1. BeSe in #129: AK13 calculated direct gap E<sub>g</sub>,dir 4.091 eV [experiment: BeSe (zincblende, F-43m): smallest direct gap 5.5 eV (direct gap at zone centre)]
2. NbNi<sub>5</sub> in #216: OFR2 E<sub>form</sub> -0.21 eV atom⁻¹